| formula | symmetry | case | functional | calculated band gap [eV] | experiment |
|---|---|---|---|---|---|
| HfSi3O8 | Immm | - | PBE0@PBE | 6.37 | - |
| KLaTi₂O₆ | Fm3̄m | - | PBE | 1.85 | - |
| Bi2O2Se | I4/mmm | -1.5% uniaxial strain along [001] | HSE06@PBE | 1.15 | - |
| ZrWN2 | Pmm2 | - | AM05 | 0.00 | - |
| Mg₂CdSn₅O₈ | Pm | - | HSEsol | 0.67 | - |
| Hf₂CN | R3̄m | +3% biaxial strain parallel to (112̄0), zero out-of-plane strain | r²SCAN | 0.00 | - |
| alpha-magnesium bismuthide | P3̄m1 | - | r²SCAN | 0.33 | Mg3Bi2 (amorphous): band gap 0.15 eV (film) |
| niobium dioxide | I4₁/amd | -0.5% [110] uniaxial strain | r²SCAN | 0.00 | unstrained NbO2 (I41/a): band gap 0.88 eV |
| Sr₄Pb₃ | I4̄3d | - | r2SCAN+rVV10 | 0.00 | - |
| wurtzite ZnSe | P63mc | - | r2SCAN+rVV10 | 1.91 | band gap 2.8 eV (wurtzite) |
| NiBiSbTe4 | - | sheet | MS2 | 0.39 | - |
| copper(II) selenide | Fm3̄m | - | PBEsol+D3(BJ) | 0.00 | - |